Relaxed structures from a DFT study of N on C's site next to Si on C's site in SiC (P63mc); 4H polytype, on the hexagonal site of C and the quasi-cubic site of C

They can include metastable forms, forms that only their symmetry keeps from distorting, and reference structures, such as a clean host or a free molecule. Many lattices were held, and may come from another functional. Learned potentials proposed many of the starting structures, and made any amorphous part.

A supercell with the defect (78 C, 1 N and 81 Si atoms, net moment 1 μB), relaxed in HSE06:
160
Lattice="-6.1558 10.6622 0 7.6948 -2.6655 -10.0772 -12.3116 -5.3311 0" pbc="T T T"
Si -6.157 -5.306 -10.071
Si -3.068 -5.293 -10.075
Si -7.675 -2.684 -10.075
Si -6.109 -0.003 -10.074
Si -9.029 -0.107 -9.986
Si -0.203 5.22 -9.993
Si -4.611 -7.63 -9.94
C -6.165 -5.325 -8.18
C -3.066 -5.328 -8.182
C -7.688 -2.663 -8.18
C -4.618 -2.665 -8.189
C -1.536 -2.661 -8.194
C 1.551 -2.666 -8.194
C 4.652 -2.663 -8.195
C -6.148 -0.001 -8.179
C -3.078 0 -8.19
C 0.003 0.005 -8.195
C 3.082 0.003 -8.194
C -7.727 2.667 -8.186
C -4.631 2.665 -8.185
C -1.552 2.664 -8.189
C 1.543 2.67 -8.194
C -6.161 5.329 -8.192
C -3.088 5.325 -8.188
C -9.201 -0.016 -8.116
N -10.771 2.681 -8.062
C -0.031 5.314 -8.121
Si -4.619 -6.172 -7.568
Si -3.08 -3.553 -7.563
Si 0.001 -3.556 -7.569
Si -4.613 -0.89 -7.554
Si -1.538 -0.885 -7.569
Si 1.543 -0.886 -7.573
Si 4.615 -0.879 -7.558
Si -6.168 1.771 -7.552
Si -3.089 1.771 -7.555
Si -0.004 1.786 -7.573
Si 3.083 1.777 -7.559
Si -4.628 4.442 -7.555
Si -7.697 4.451 -7.553
Si -3.064 7.101 -7.57
Si -6.157 -3.553 -7.546
Si -7.667 -0.901 -7.515
Si -9.224 1.755 -7.523
Si -1.569 4.428 -7.521
Si 1.541 4.434 -7.547
Si -0.009 7.088 -7.527
C -7.7 -6.223 -5.663
C -9.237 -3.554 -5.662
C -6.16 -3.558 -5.655
C -3.095 -3.561 -5.68
C -10.773 -0.887 -5.656
C -4.617 -0.891 -5.659
C -1.542 -0.886 -5.679
C 1.538 -0.887 -5.682
C -12.308 1.777 -5.656
C -9.238 1.781 -5.651
C -6.162 1.775 -5.657
C -3.084 1.774 -5.66
C -0.005 1.798 -5.69
C -10.779 4.437 -5.672
C -7.699 4.442 -5.659
C -4.625 4.442 -5.659
C -6.158 7.106 -5.677
C -3.065 7.099 -5.685
C -7.683 -0.897 -5.632
C -1.556 4.436 -5.641
Si -1.558 -2.674 -5.079
Si -0.001 0.027 -5.089
Si -4.6 7.988 -5.083
Si -6.161 -5.334 -5.039
Si -7.696 -2.673 -5.026
Si -4.623 -2.668 -5.038
Si -9.231 -0.004 -5.031
Si -6.149 -0.001 -5.025
Si -3.078 -0.004 -5.041
Si 3.073 -0.002 -5.044
Si -10.774 2.67 -5.029
Si -7.692 2.67 -5.03
Si -4.619 2.666 -5.035
Si -1.544 2.663 -5.036
Si 1.537 2.669 -5.042
Si -9.241 5.331 -5.044
Si -6.159 5.336 -5.038
Si -3.085 5.331 -5.034
Si -0.004 5.325 -5.035
Si -1.541 7.997 -5.039
C -9.238 -5.335 -3.151
C -10.773 -2.657 -3.155
C -4.625 -2.669 -3.151
C -12.311 0.004 -3.151
C 0.002 0.047 -3.226
C -13.845 2.663 -3.153
C -1.538 2.67 -3.151
C -9.242 5.329 -3.154
C -7.725 7.981 -3.209
C -4.587 7.983 -3.212
C -7.7 -2.67 -3.141
C -9.231 0.005 -3.147
C -6.151 0.001 -3.14
C -3.075 -0.004 -3.149
C -10.771 2.666 -3.147
C -7.692 2.669 -3.145
C -4.615 2.667 -3.145
C -12.317 5.327 -3.15
C -6.157 5.337 -3.144
C -3.078 5.335 -3.149
Si -6.155 8.902 -2.75
Si -10.773 -4.432 -2.531
Si -7.7 -4.446 -2.516
Si -12.311 -1.772 -2.52
Si -9.234 -1.771 -2.516
Si -6.162 -1.778 -2.517
Si -3.085 -1.783 -2.525
Si -13.848 0.889 -2.519
Si -10.771 0.889 -2.518
Si -7.69 0.893 -2.517
Si -4.611 0.89 -2.515
Si -1.534 0.896 -2.529
Si -15.384 3.55 -2.525
Si -12.308 3.554 -2.518
Si -9.233 3.554 -2.519
Si -6.151 3.559 -2.516
Si -3.073 3.559 -2.516
Si -10.779 6.218 -2.522
Si -7.704 6.222 -2.527
Si -4.61 6.226 -2.523
C -10.713 -4.369 -0.638
C -12.309 -1.762 -0.627
C -6.183 -1.775 -0.623
C -9.227 -1.746 -0.625
C -13.839 0.89 -0.622
C -10.769 0.889 -0.624
C -7.687 0.9 -0.624
C -4.616 0.892 -0.62
C -1.588 0.953 -0.636
C -9.235 3.535 -0.625
C -15.309 3.554 -0.623
C -12.283 3.555 -0.623
C -6.148 3.56 -0.623
C -3.071 3.563 -0.622
C -13.849 6.221 -0.62
C -10.784 6.215 -0.625
C -7.733 6.166 -0.625
C -4.58 6.177 -0.624
C -9.312 8.881 -0.624
Si -6.151 8.973 -0.564
Si -7.712 -2.662 -0.005
Si -12.306 0.003 -0.003
Si -9.225 0.014 -0.005
Si -6.157 0.003 -0.006
Si -3.078 0.003 -0.011
Si -10.764 2.657 -0.002
Si -7.686 2.67 -0.006
Si -4.608 2.671 -0.005
Si -15.387 5.334 -0.007
Si -12.317 5.328 0
Si -9.261 5.298 -0.004
Si -6.152 5.336 -0.005
Si -10.822 7.991 -0.004
